{"compound": "pentlandite-type Co8RuS8", "system": "interchange of one Co atom and one Ru atom, charge: 0", "method": "r²SCAN", "total energy change on exchanging the positions of two nearby atoms [eV]": 1.12}